crystal	symmetry	system	method	remark	result
Ga4PdSc	#11	Va_Pd (q = 0), 24 atoms per supercell	DFT-r2SCAN	-	mean density of states in a window of roughly ±0.4 eV centred on E_F 0.315 states/eV per atom
P3Pd4Sr2Zn	#115	Cd_Pd (site 1 of 3), on 1 of 16 sublattice sites	DFT-r2SCAN	-	mean density of states in a window of roughly ±0.4 eV centred on E_F 0.429 states/eV per atom
N6NbTi3Zr2	#25	Va_Ti (q = 0) (site 1 of 3), 48 atoms per supercell	HISS	-	mean density of states in a window of roughly ±0.4 eV centred on E_F 0.289 states/eV per atom
Ca3YPt4	I4/mmm	-	BEEF-vdW	-	mean density of states in a window of roughly ±0.4 eV centred on E_F 0.311 states/eV per atom
Cu4In3Sn	#25	In_Sn (q = 0), 32 atoms per supercell	DFT (LDA)	-	mean density of states in a window of roughly ±0.4 eV centred on E_F 0.312 states/eV per atom
Ir3PtSi4Zr2	#21	Hf_Zr, on 1 of 6 sublattice sites	r2SCAN+D3(BJ)+SOC	-	mean density of states in a window of roughly ±0.4 eV centred on E_F 0.365 states/eV per atom
TaNb7N5	Amm2	-	BEEF-vdW	-	mean density of states in a window of roughly ±0.4 eV centred on E_F 0.541 states/eV per atom
HfPd5Cu2	C2/m	neutral Cu vacancy, 32-atom cell	r2SCAN+SOC	-	mean density of states in a window of roughly ±0.4 eV centred on E_F 0.262 states/eV per atom
Si8Ti3W	#21	Va_Si (q = 0) (next to 9 Si, 4 Ti and 1 W), 24 atoms per supercell	DFT-HSE06	-	mean density of states in a window of roughly ±0.4 eV centred on E_F 0.286 states/eV per atom
SrCa3Cu4	P3m1	Sc substituting for Ca (site 3 of 3), 1 in 12	DFT-HSE06	-	mean density of states in a window of roughly ±0.4 eV centred on E_F 0.534 states/eV per atom
CdHgSe2Sn4Te4	#5	-	optB86b-vdW	-	mean density of states in a window of roughly ±0.4 eV centred on E_F 0.343 states/eV per atom
ordered Si1.5Ge0.5C	#1	P_Si (site 1 of 6), on 1 of 12 sublattice sites	DFT-r2SCAN	-	mean density of states in a window of roughly ±0.4 eV centred on E_F 0.128 states/eV per atom
Zr2C (dizirconium carbide)	#164	-	HSEsol	-	mean density of states in a window of roughly ±0.4 eV centred on E_F 0.503 states/eV per atom
Au12MgPd3	#123	Pt_Pd (site 2 of 2), on 1 of 6 sublattice sites	DFT-PBEsol	-	mean density of states in a window of roughly ±0.4 eV centred on E_F 0.339 states/eV per atom
WP2 (tungsten diphosphide)	#36	Se_P (4-fold site), on 1 of 24 sublattice sites	DFT-r2SCAN	-	mean density of states in a window of roughly ±0.4 eV centred on E_F 0.165 states/eV per atom
Hf3InN	#63	Si_In, on 1 of 6 sublattice sites	DFT-r2SCAN	-	mean density of states in a window of roughly ±0.4 eV centred on E_F 0.449 states/eV per atom
Sr5Al5Sn	P-6m2	Pb substituting for Al (3-fold site), 1 in 20	DFT-r2SCAN	-	mean density of states in a window of roughly ±0.4 eV centred on E_F 0.320 states/eV per atom
PtTi3	#223	-	DFT-PBEsol	-	mean density of states in a window of roughly ±0.4 eV centred on E_F 1.209 states/eV per atom
BiCoLa3	#140	Sn_Bi, on 1 of 6 sublattice sites	HSEsol	-	mean density of states in a window of roughly ±0.4 eV centred on E_F 0.466 states/eV per atom
Ag7Au2Ga2	#12	-	DFT (LDA)	-	mean density of states in a window of roughly ±0.4 eV centred on E_F 0.262 states/eV per atom
Ga3Mn2	#83	Sn_Ga (next to 8 Ga and 4 Mn), on 1 of 18 sublattice sites	HSE12	-	mean density of states in a window of roughly ±0.4 eV centred on E_F 0.322 states/eV per atom; spin polarisation near the Fermi level -25.38 %; maximum spin magnetic moment on a single atom 4.096 Bohr magnetons
Ag5Al7Cu2	#187	-	DFT (LDA)	doubtful: the cell isn't fully relaxed	mean density of states in a window of roughly ±0.4 eV centred on E_F 0.388 states/eV per atom
Al5PdZr	#123	Pt_Pd, on 1 of 4 sublattice sites	optB88-vdW	-	mean density of states in a window of roughly ±0.4 eV centred on E_F 0.388 states/eV per atom
Sb6Sc5Zr	#12	Va_Sc (q = 0) (site 3 of 3), 48 atoms per supercell	BLYP	-	mean density of states in a window of roughly ±0.4 eV centred on E_F 0.273 states/eV per atom
Ca2Pt3AgGe4	P-4m2	neutral Pt vacancy (4-fold site), 30-atom cell	TASK	-	mean density of states in a window of roughly ±0.4 eV centred on E_F 0.385 states/eV per atom
NbRhTaTi	#216	Mo_Ta, on 1 of 8 sublattice sites	DFT-PBEsol	-	mean density of states in a window of roughly ±0.4 eV centred on E_F 0.798 states/eV per atom
ordered Hf0.6Ti0.4N	#139	Va_Hf (q = 0) (site 2 of 2), 50 atoms per supercell	DFT-PBEsol	-	mean density of states in a window of roughly ±0.4 eV centred on E_F 0.356 states/eV per atom
AgAl4Pd3Sr2	#115	-	DFT-PBEsol	-	mean density of states in a window of roughly ±0.4 eV centred on E_F 0.523 states/eV per atom
Ca2O7Ru2	#74	Ca_i (q = 0), 44 atoms per supercell	N12	doubtful	mean density of states in a window of roughly ±0.4 eV centred on E_F 0.460 states/eV per atom; spin polarisation near the Fermi level 6.41 %; total spin moment per cell 3.58 Bohr magnetons; maximum spin magnetic moment on a single atom 1.501 Bohr magnetons
Ru6Ti5W	#71	-	optB86b-vdW	-	mean density of states in a window of roughly ±0.4 eV centred on E_F 0.827 states/eV per atom
Rh3Y2Zr	#164	Sr_Y, on 1 of 12 sublattice sites	DFT-HSE06	-	mean density of states in a window of roughly ±0.4 eV centred on E_F 0.464 states/eV per atom
AgCuIn4	Fmmm	neutral Ag interstitial, 24-atom cell	DFT-r2SCAN	doubtful	mean density of states in a window of roughly ±0.4 eV centred on E_F 0.285 states/eV per atom